{"compound": "amorphous Fe76B16Y8", "method": "r²SCAN", "remark": "a learned potential made the glass; this method failed its lab check", "vibrational thermal conductivity at room temperature [W/m-K]": 0.76}